DFT results

Calculations on LaSc3S4 (Pm-3m) (-0.75% biaxial strain in the (001) plane) with HSE yield a volume of 19.6 Å³ per atom.

Experimentally, AuIn2 (Fm-3m) has a resistivity of 6.3 μΩ cm (273 K). Calculations on tetragonal AuIn2 (I4/mcm, #140) with GGA-PBEsol yield a resistivity at 300 K of 14.1 μΩ cm.

Calculations on trigonal MoSe3TeZr (P3m1, #156) (under biaxial strain of +0.5% in the (0001) plane) with rVV10 yield a volume of 24.8 Å³ per atom.

With LDA+SOC, we obtain for tetragonal CaS2Y (P4/mmm, #123) a density of states within about 0.2 eV of the Fermi level of 0.281 states/eV per atom and a mean Fermi velocity of 8.041 10⁵ m/s.

Calculations on rhombohedral As2CaCu4 (R-3m, #166) (+6.75% [0001]/[1-100] shear strain) with HISS yield a calculated band gap of 0.00 eV.

Calculations on orthorhombic MoP2V (Imm2, #44) with TM yield a formation energy of -0.81 eV per atom.

Calculations on orthorhombic O3SrZn2 (Immm, #71) with vdW-DF2 yield a formation energy of -2.34 eV per atom.

With HSE, we obtain for CsIrSe2 (P-3m1) a mean electron effective mass of 0.41 electron masses.

Experimentally, unstrained HgSe (F-43m) has a band gap of 0.0 eV (zero-gap material). Calculations on cinnabar-type HgSe (under biaxial strain of +3% in the (11-20) plane) with DD-r2SCANH yield a calculated band gap of 1.76 eV.

With EV93, we obtain for Li3HF2 (Immm) a mean electronic relative permittivity of 2.331 and a long-wavelength refractive index (mean over directions) of 1.527.

With r²SCAN, we obtain for rhombohedral As2In5NP2 (R3m, #160) (at p = 4 GPa) (remark: without LO-TO splitting) a highest zone-center phonon frequency of 531 cm⁻¹.

Calculations on tetragonal CaS4Sr3 (P4/mmm, #123) with HSE yield a volume of 26.5 Å³ per atom.